| crystal | symmetry | theory | calculated minimum direct energy gap [eV] |
|---|---|---|---|
| CdAlSbTe | R3m | HSE06 | 1.70 |